DFT results

Mg1 Se2 Zn1 (space group P-4m2), Mo_Zn, chemically ordered alloy by hybrid DFT (HSE06) -> q_max (stable charge states) 2 e, minimum stable charge state -1 e
cubic dysprosium sesquioxide, Au_i by hybrid DFT (HSE06) (remark: a lower state may be missing; the carriers may be the host's own; a charge may not be stable; a further charge may be stable; this method missed its lab check) -> q_max (stable charge states) 4 e
rhombohedral dibismuth tritelluride (space group R-3m), Na_i by hybrid DFT (HSE06) (remark: a lower state may be missing; this method missed its lab check) -> q_max (stable charge states) 1 e, minimum stable charge state 0.00 e
Ge4SeS3 (space group P-1), Cd on Ge's site, an ordered alloy, on the 2i site with 3 S neighbours at a mean 2.44 Å by hybrid DFT (HSE06) (remark: a further charge may be stable) -> q_max (stable charge states) 0.00 e, minimum stable charge state -2 e
Al1 Ga1 Sb2 (space group P-4m2), Zr_Ga, chemically ordered alloy by DD-RSH-CAM (remark: this method missed its lab check) -> q_max (stable charge states) 1 e, minimum stable charge state 0.00 e
alpha-tellurium(IV) oxide (space group P41212), vanadium at the tellurium position by r2SCAN with HSE06 band edges (remark: a further charge may be stable; this method missed its lab check) -> q_max (stable charge states) 1 e, minimum stable charge state -3 e
Al3 As4 In1 (space group P-43m), Nb_In, chemically ordered alloy by hybrid DFT (HSE06) (remark: a charge may not be stable) -> q_max (stable charge states) 2 e, minimum stable charge state -1 e
rutile MgF2 (space group P42/mnm), Pb on Mg's site by hybrid DFT (HSE06) -> q_max (stable charge states) 2 e
Al3 In1 P4 (space group P-43m), Be_In, chemically ordered alloy by DD-RSH-CAM (remark: this method missed its lab check) -> q_max (stable charge states) 0.00 e, minimum stable charge state -1 e
rhombohedral diantimony tritelluride, Pb_Sb by r2SCAN+rVV10 with HSE06 band edges (remark: this method missed its lab check) -> q_max (stable charge states) 0.00 e, minimum stable charge state -1 e
rhombohedral dibismuth triselenide, Nb_Bi by r2SCAN+rVV10 with HSE06 band edges (remark: a further charge may be stable; this method missed its lab check) -> q_max (stable charge states) 2 e, minimum stable charge state 0.00 e
PbZrO3 (space group Pbam), Be on Zr's site by hybrid DFT (HSE06) (remark: a further charge may be stable) -> q_max (stable charge states) 0.00 e, minimum stable charge state -2 e
Si2CN4 (silicon carbodiimide nitride) (space group Aea2), In_C by hybrid DFT (HSE06) (remark: a further charge may be stable; not checked against measurements) -> q_max (stable charge states) 2 e
Al2 As1 Sb1 (space group P-4m2), Na_i, chemically ordered alloy by DD-RSH-CAM (remark: a lower state may be missing; this method missed its lab check) -> q_max (stable charge states) 1 e, minimum stable charge state 0.00 e
cristobalite-like germanium(IV) selenide (space group I-42d), I_Se by hybrid DFT (HSE06) (remark: this method missed its lab check) -> q_max (stable charge states) 1 e, minimum stable charge state -1 e
monoclinic diarsenic tritelluride, Ni_As, Wyckoff letter i, multiplicity 4, bonded to 6 Te, mean bond length 2.88 Å by r2SCAN+rVV10 with HSE06 band edges (remark: this method missed its lab check) -> q_max (stable charge states) 1 e, minimum stable charge state -1 e
Bi1 Sb1 Te3 (space group P2/m), Ga_Bi, chemically ordered alloy by DD-RSH-CAM (remark: a further charge may be stable; a charge may not be stable; this method missed its lab check) -> q_max (stable charge states) 0.00 e
zinc-blende GaSb (space group F-43m), Au on Ga's site by hybrid DFT (HSE06) -> q_max (stable charge states) 0.00 e, minimum stable charge state -2 e
Ga7AlAs8 (space group F-43m), Ta on Ga's site, an ordered alloy, on the 4a site with 4 As neighbours at a mean 2.46 Å by hybrid DFT (HSE06) (remark: a charge may not be stable) -> q_max (stable charge states) 2 e
Ge1 Si3 (space group P-4m2), Ce_Si, at the 2g position of the ordered alloy, a site surrounded by 2 Si and 2 Ge atoms at 2.38 Å on average by r2SCAN with HSE06 band edges (remark: this method missed its lab check) -> q_max (stable charge states) 1 e, minimum stable charge state -1 e
Mg1 Se8 Zn7 (space group F-43m), F_i, chemically ordered alloy by DD-RSH-CAM (remark: a lower state may be missing; this method missed its lab check) -> q_max (stable charge states) 1 e, minimum stable charge state -1 e
C-type scandium sesquioxide, Si_O by DD-RSH-CAM -> q_max (stable charge states) 6 e, minimum stable charge state -2 e
FeSi-type ruthenium monosilicide (space group P213), Ar_i by hybrid DFT (HSE06) (remark: a lower state may be missing; the carriers may be the host's own; a charge may not be stable; a further charge may be stable; this method missed its lab check) -> q_max (stable charge states) 2 e
rhombohedral lanthanum aluminium oxide (space group R-3c), B_O by hybrid DFT (HSE06) -> q_max (stable charge states) 5 e, minimum stable charge state -3 e